RPA@r2SCAN gives CsCl-type quicklime an energy relative to the rock-salt phase of 502.7 meV/atom.